First-principles data

Compound	Symmetry	System	Theory	Remark	Result
ordered Hf0.6Ti0.4S2	C2/m, No. 12	isolated sheet, 2 layers	r2SCAN+D3(BJ)	-	mean nearest-neighbour distance 2.468 Å; thickness t measured between outermost atomic centres 8.784 Å; average spacing between neighboring layers 5.821 Å
ordered In0.8Ga0.2P0.6As0.4	Imm2, No. 44	-	r2SCAN-L	doubtful: it includes the strain energy of another functional's geometry	ΔHf -0.35 eV/atom
alpha-Sr2VO4	-	Y_Sr, 1 in 10	DFT-r2SCAN	-	DOS within ~0.4 eV of EF 0.227 states/eV per atom; DOS spin polarization near EF 96.20 %; total magnetic moment per cell 6 μ_B; largest atomic spin magnetic moment 1.190 μ_B
PbB2ZrO6	R-3, No. 148	-	HSEsol	-	theoretical widest DOS gap near the Fermi level EF 5.426 eV; theoretical energy gap between occupied and unoccupied states 5.426 eV
Cu2CdSnTe4	I-42m	-	r2SCAN+rVV10	-	theoretical widest DOS gap near the Fermi level EF 0.455 eV; theoretical energy gap between occupied and unoccupied states 0.144 eV
silver nickelate	-	thin (001)-oriented layer, about 7 Å thick (on the ordered crystal's own axes), with Cu for the outermost Ag	DFT-HSE06	-	electron work function 5.48 eV
GdSeO3Cl	Pnma, No. 62	P_O (2-fold site), 1 in 12	DFT-r2SCAN	-	theoretical widest DOS gap near the Fermi level EF 1.552 eV; theoretical energy gap between occupied and unoccupied states 0.852 eV
CrWN2	Cm	Nb substituting for W, 1 in 8	PBEsol+DMFT	-	largest long-lived d-shell local moment in the paramagnetic state 2.444 μ_B; maximum instantaneous local moment of a d shell 2.846 μ_B
CaMnNiP2	I-4m2, No. 119	(100) face, 5.7 Å film	DFT-HSE06	-	net magnetization 0.65 μB/atom
TbTi2Ga4	I4/mmm, No. 139	-	PET-OMat-S (machine-learned potential)	-	ΔHf -0.54 eV/atom
InSbO3	R-3	sheet, 1 layer	PBEsol+D3	doubtful: it includes the strain energy of another functional's geometry	ΔHf -1.34 eV/atom
2H-ScCuO2	-	Cr_Sc, 25% Cr	SCAN	-	total magnetic moment per cell 3 μ_B; largest atomic spin magnetic moment 2.911 μ_B
IrRh6Zn	P4/mmm, No. 123	neutral Ir_Zn, 32-atom cell	r2SCAN+SOC	-	DOS within ~0.4 eV of EF 1.028 states/eV per atom
CaFAt	P4/nmm, No. 129	isolated sheet, 1 layer	r2SCAN+D4	-	VBM depth below vacuum 6.02 eV
MnFe11Pt2Pd2	Amm2	neutral Mn-on-Pd antisite, 32-atom cell	DFT-r2SCAN	-	DOS within ~0.4 eV of EF 0.749 states/eV per atom; DOS spin polarization near EF -63.52 %; total magnetic moment per cell 76.7 μ_B; largest atomic spin magnetic moment 3.727 μ_B
TaW3S4Se4	Pmm2	neutral Se-on-S antisite (next to 1 Ta and 2 W), 24-atom cell, from the pure elements	revTPSS	doubtful: it includes the strain energy of another functional's geometry	E_f 0.37 eV
Ca2Zn3Ga4Al	P-4m2, No. 115	neutral Zn_i, 30-atom cell, from the pure elements	DFT-r2SCAN	doubtful	E_f 1.74 eV
Rb2PdCl3I	Amm2, No. 38	(110) face, 6.2 Å film	DFT-HSE06	-	theoretical lowest direct band-gap energy E_dir 2.807 eV
MgY2Rh3	P-3m1, No. 164	(10-10) face, 4.0 Å film	rev-vdW-DF2	doubtful: it includes the strain energy of another functional's geometry	surface formation energy 1.67 J/m^2
LiCaBi	Pnma, No. 62	(100) face, 15.4 Å film	DFT-r2SCAN	-	VBM depth below vacuum 3.48 eV
Pd2Au5Ag2	C2/m, No. 12	(100) face, 8.5 Å film	DFT-HSE06	-	theoretical band-gap energy 0.00 eV
ScZr4Cu	P4/mmm, No. 123	(110) face, 6.7 Å film	vdW-DF-cx	-	DOS within ~0.2 eV of EF 1.592 states/eV per atom
ordered Ta1.5Nb1.5S4	Pm, No. 6	-	DFT (LDA)	doubtful: it includes the strain energy of another functional's geometry	Nb3S4–Ta3S4 mixing energy (P63/m endmembers as reference) -3.983 meV atom⁻¹
CaNi2Zn3	P6/mmm	Sn substituting for Zn (site 1 of 2), 11.1% Sn	DFT-r2SCAN	-	DOS within ~0.4 eV of EF 0.488 states/eV per atom